We ran HSE06 on Ti₂AlC MAX phase (+2% axial strain in the [0001] direction) and found that its theoretical electronic band gap is 0.00 eV. In experiments on unstrained Ti2AlC (MAX phase, P63/mmc), the band gap is 0 eV (a metal, no gap).